| crystal | system | functional | result |
|---|---|---|---|
| SiHF(ads) on Si-terminated TiSi<sub>2</sub>(111), C54 phase | - | rev-vdW-DF2 | nearest-neighbour distance from adsorbate Si to surface Si 2.51 Å; shortest Si-Ti distance (adsorbate Si, surface Ti) 2.53 Å; intra-adsorbate F–Si bond length 1.62 Å; intra-adsorbate Si–H bond length 1.50 Å |
| SiHOH* on tetragonal MoSi<sub>2</sub>(110) (Mo/Si termination) | - | rev-vdW-DF2 | nearest-neighbour distance from adsorbate Si to surface Si 2.28 Å; shortest Si-Mo distance (adsorbate Si, surface Mo) 2.58 Å; shortest H-Mo distance (adsorbate H, surface Mo) 1.84 Å; intra-adsorbate O–H bond length 0.97 Å; intra-adsorbate O–Si bond length 1.66 Å; intra-adsorbate Si–H bond length 1.77 Å |
| SiHCl2 adsorbed on Ni/Si-terminated NiSi(111) precovered with 2.6 Si per nm² | 1.16 nm² cell | rev-vdW-DF2 | nearest-neighbour distance from adsorbate Si to surface Si 2.35 Å; longest intra-adsorbate Cl-Si bond length 2.07 Å; intra-adsorbate Si–H bond length 1.49 Å |